First-principles data

gaseous Al(C2H5)Cl2, p = 10 Pa, p(N2) = 100 Pa
functional: unimolecular rate theory on PBE0-D3(BJ)
remark: the same calculation in ωB97M-V missed its lab check on main-group rates
base-10 logarithm of the total one-step unimolecular dissociation rate in s⁻¹ at 100 °C: -8.8
base-10 logarithm of the total one-step unimolecular dissociation rate in s⁻¹ at 200 °C: -4.3
base-10 logarithm of the total one-step unimolecular dissociation rate in s⁻¹ at 300 °C: -1.3
base-10 logarithm of the total one-step unimolecular dissociation rate in s⁻¹ at 400 °C: 0.8
decomposition temperature at a total one-step unimolecular rate of 0.01 s⁻¹: 275 °C

a-InGaZnO4, O atom (bonded to 1 In, 1 Ga and 1 Zn; 2.88 Å from the defect) at interstitial H (charge -1; as H on metal; nearest metals Ga at 1.6 Å, Zn at 1.8 Å, Ga at 2.9 Å, In at 3.0 Å and Ga at 3.2 Å)
functional: LAK on r²SCAN geometries
remark: such values missed their lab check; a learned potential made the glass; usually not the lowest form at this charge; the sign means little, as η is near 1
NQCC C_Q for ¹⁷O: -3.56 MHz

TiN (100), bare, reaction HexSH → C6H13S* + H* (by S-H scission, on the surface's metal atoms; HexSH = hexanethiol), at a gas pressure of 10 Pa, in a 1.16 nm² simulation cell
functional: transition-state theory on r²SCAN+rVV10
remark: this method missed its lab check on sticking probabilities; a structure isn't fully relaxed; assumes that the H is carried off; crowded by its periodic images; with estimated vibrations
log10 of the site-normalised net rate (s⁻¹) at 150 °C, parallel reactions not considered: 4.4
log10 of the site-normalised net rate (s⁻¹) at 250 °C, parallel reactions not considered: 4.3
log10 of the site-normalised net rate (s⁻¹) at 350 °C, parallel reactions not considered: 4.1
log10 of the site-normalised net rate (s⁻¹) at 450 °C, parallel reactions not considered: 3.7

Σ3 (331)/(5 5 11)[1-10] asymmetric tilt boundary in a diamond-cubic Si bicrystal
functional: HSE
remark: not checked against measurements; may not be converged
separation work: 2.96 J/m^2

gas-phase dissociation Si(iBu)Cl3 → Si(iBu)Cl2 + Cl
functional: ωB97M-V//ωB97X-D3(BJ)
remark: not checked against measurements
BDE(0 K): 4.86 eV

a-InGaZnO (In:Ga:Zn = 2:3:1), O atom (bonded to 1 Ga and 3 Zn; 2.95 Å from the defect) at interstitial H (charge +1; as a hydroxyl; nearest metals Ga at 2.4 Å, In at 2.4 Å, Zn at 2.5 Å, Ga at 2.6 Å and Ga at 2.9 Å)
functional: r²SCAN
remark: such values missed their lab check; a learned potential made the glass
NQCC C_Q for ¹⁷O: -2.10 MHz
EFG asymmetry parameter η: 0.82

the reaction Al(CH3CH(CH2)CH3)2I* → Al(CH3CH(CH2)CH3)I* + CH3CH(CH2)CH3* on Al/Sc-terminated Al3Sc(111)
functional: RPBE//rev-vdW-DF2
remark: an adsorbate has partly split
ETS − EIS, with the adsorbed reactant as initial state: 0.79 eV

gas-phase dissociative ionization e⁻ + SiF(OMe) → SiF + OCH3⁺ (rearranged) + 2 e⁻
functional: ωB97M-V//ωB97X-D3(BJ)
remark: not checked against measurements
thermodynamic threshold (T = 0 K): 12.17 eV

the reaction SiCl3CH3* → SiCl2CH3* + Cl* on Co/Si-terminated CoSi(100)
functional: r²SCAN+rVV10//rev-vdW-DF2
remark: the same calculation in rev-vdW-DF2 missed its lab check; DFT didn't follow the whole path; the slab's lower magnetic state isn't used
transition-state level on the energy profile, with the gas-phase reactant as zero: -0.46 eV

gallium arsenide [#186], γ-line for a rigid shift of 1/3[1-100] on the (0001) plane, cut through the narrowly spaced double layer, i.e. the glide set
functional: HSE06 on r²SCAN geometries
remark: not checked against measurements
γ_usf with in-plane atomic positions held fixed and relaxation along the plane normal: 1326 mJ/m²
generalized stacking fault energy (GSFE) at the end of the slip path, relaxed only normal to the fault plane: -31.2 mJ/m²

an adlayer of SiCl on Ru(0001), 1.02 nm² cell
functional: rev-vdW-DF2
remark: at best metastable in rev-vdW-DF2
average formation energy per adsorbate at a coverage of 12.8 nm⁻², relative to gas-phase SiH4, HCl and H2: -1.76 eV

aqueous-phase scission of the tungsten–oxygen bond in WO2(OH)-OWO2OH (a molecular model for WO3) by the H2PO4⁻ ion, 3 additional explicit waters, etchant concentration 1 mol/L, via initial coordination of the entering group to the metal
functional: PBE0-D3(BJ)/SMD//B3LYP-D4
remark: this method missed its lab check; includes the metal's uptake of water; the metal may hold too few waters; forms with a further bridge, which can be much lower, were left out
Gibbs free energy of association of the separated reactants into the reactant complex at 25 °C: -52.9 kJ/mol
ΔG(INT) relative to isolated reactants (bond unbroken, new metal-bound group other than H₂O, T = 25 °C): -71.8 kJ/mol
free energy of the second transition state (W–O bond breaking) relative to the isolated reactants at 25 °C: -31.7 kJ/mol
product-complex free energy at 25 °C, referenced to the free reactants: -41.5 kJ/mol